1. (0001)-oriented rhombohedral Bi2NiGaO6 surface (R3), Bi termination above 3 O, from the bulk band edges: DFT-r2SCAN electron affinity 3.82 eV